Calculated properties

hafnium titanium nitride (HfTiN) (space group Cmmm), (010) face, 7.5 Å thick layer / r²SCAN / density of states within about 0.2 eV of the Fermi energy: 0.808 states/eV per atom
TlYS2 (space group R-3m), (11-20) surface, 7.9 Å film / PBEsol / electron affinity (EA): 2.90 eV
cadmium zinc telluride (CdZnTe2) (space group R3m), neutral Cd-site vacancy, supercell size: 28 atoms, reference: pure elements / PBE / formation enthalpy: 2.34 eV
α-CaH2, (100) face, 14.8 Å thick layer / PET-OMat-S+D3(BJ) (machine-learned potential) / γ_surf: 0.79 J/m2